Task: estimate the DFT (r2SCAN) result for the (011) surface of Sc₂Zn intermetallic (Cmcm, orthorhombic).
Answer: surface energy 1.47 J/m²

Q: What does DFT (r2SCAN) give for the (100) surface of Be₂SnGeP₄ (I4̄, tetragonal)?
A: The surface energy is 1.13 J/m².

Q: What does DFT (r2SCAN) give for the (010) surface of ZrRuZn₄ intermetallic (Cmcm, orthorhombic) (remark: perhaps lowered by a distortion)?
A: The surface energy is 1.03 J/m².

Q: What does DFT (r2SCAN) give for the (11-20) surface of Be2SeS (R3m)?
A: The surface energy is 0.58 J/m².

Q: What does DFT (r2SCAN) give for the (110) surface of PbZrF₆ (lead hexafluorozirconate) (Cmme, orthorhombic)?
A: The surface energy is 0.39 J/m².

Task: estimate the r2SCAN+rVV10 result for the (001) surface of ScO₂ (scandium dioxide) (C2/m, monoclinic).
Answer: surface energy 1.38 J/m²

Q: What does DFT (r2SCAN) give for the (010) surface of Hf₂Ni₃Ga₅ intermetallic (Cmc2₁, orthorhombic) (spin polarization neglected)?
A: The surface energy is 1.47 J/m².

Q: What does DFT (r2SCAN) give for the (123) surface of Mg5Rh6Sb (Immm)?
A: The surface energy is 1.72 J/m².

Task: estimate the DFT (r2SCAN) result for the (101̄2) surface of C14 WFe₂.
Answer: surface energy 2.91 J/m²

Q: What does DFT (r2SCAN) give for the (131) surface of titanium molybdenum boride (Ti₃Mo₃B₄) (Amm2, orthorhombic)?
A: The surface energy is 3.13 J/m².

Task: estimate the r2SCAN+U result for the (110) surface of NiAl₂O₄ (nickel aluminate) (Imma, orthorhombic).
Answer: surface energy 1.48 J/m²

Task: estimate the DFT (r2SCAN) result for the (112̄0) surface of MnCuGa intermetallic (P6₃/mmc, hexagonal).
Answer: surface energy 1.51 J/m²

Q: What does r2SCAN+rVV10 give for the (100) surface of C11H15BF2 (P-1)?
A: The surface energy is 0.12 J/m².

Q: What does DFT (r2SCAN) give for the (0001) surface of potassium sodium antimonide (K₂NaSb) (P6₃/mmc, hexagonal)?
A: The surface energy is 0.17 J/m².

Q: What does DFT (r2SCAN) give for the (21-31) surface of La3Mn2Sb3O14 (R-3m) (remark: may be polar)?
A: The surface energy is 1.03 J/m².

Task: estimate the r2SCAN+rVV10 result for the (0001) surface of MgSb₂Te₄ (R3̄m, rhombohedral).
Answer: surface energy 0.16 J/m²

Q: What does r2SCAN+rVV10 give for the (010) surface of Ac3SiTe2 (Fddd)?
A: The surface energy is 0.65 J/m².

Q: What does DFT (r2SCAN) give for the (010) surface of manganese germanide (Mn₈Ge) (Fmmm, orthorhombic)?
A: The surface energy is 1.50 J/m².

Q: What does DFT (r2SCAN) give for the (111) surface of CuV4O11 (Cm) (remark: may be polar)?
A: The surface energy is 0.47 J/m².

Task: estimate the DFT (r2SCAN) result for the (112) surface of tungsten cobalt boride (W₂CoB₂) (Immm, orthorhombic) (spin polarization neglected).
Answer: surface energy 3.28 J/m²

Task: estimate the DFT-PBEsol result for the (011) surface of Y3Ni3Ga8 (Immm) (no spin).
Answer: surface energy 1.44 J/m²

Q: What does DFT (r2SCAN) give for the (10-10) surface of LaHf3N4 (P63/mmc)?
A: The surface energy is 1.85 J/m².

Task: estimate the DFT (r2SCAN) result for the (221) surface of molybdenum zinc silicide (Mo₆ZnSi) (Pm3̄, cubic).
Answer: surface energy 3.06 J/m²

Q: What does r2SCAN+rVV10 give for the (010) surface of RaSbO₂Cl (Cmcm, orthorhombic)?
A: The surface energy is 0.50 J/m².

Task: estimate the DFT (r2SCAN) result for the (0001) surface of MnRu₃ intermetallic (P6₃/mmc, hexagonal).
Answer: surface energy 2.41 J/m²

Task: estimate the r2SCAN+rVV10 result for the (112) surface of α-rubidium azide.
Answer: surface energy 0.26 J/m²

Q: What does DFT (r2SCAN) give for the (310) surface of lanthanum silver nickel oxide (LaAg₃Ni₄O₁₂) (Im3̄, cubic)?
A: The surface energy is 1.50 J/m².

Q: What does DFT (r2SCAN) give for the (130) surface of lanthanum gadolinium oxide (La₂GdO₃) (Immm, orthorhombic)?
A: The surface energy is 0.89 J/m².

Task: estimate the r2SCAN+U result for the (103) surface of calcium manganese fluoride (Ca₂MnF₆) (P4₂/mnm, tetragonal).
Answer: surface energy 0.62 J/m²

Q: What does DFT (r2SCAN) give for the (001) surface of Fe₃Co₄Ga intermetallic (P4/mmm, tetragonal)?
A: The surface energy is 2.54 J/m².

Task: estimate the r2SCAN+rVV10 result for the (230) surface of ordered HgTe₀.₂₅S₀.₇₅ (Pmn2₁, orthorhombic).
Answer: surface energy 0.26 J/m²

Q: What does DFT (r2SCAN) give for the (311) surface of CaMgNi₄ intermetallic (F4̄3m, cubic)?
A: The surface energy is 1.47 J/m².